Calculated properties

PBEsol run on ordered LiGaSTe₀.₂₅Se₀.₇₅ in P1 finished: E_form = -0.92 eV/atom
r²SCAN+SOC run on Ba4La4Sb3As in Amm2 finished: E_form = -1.08 eV/atom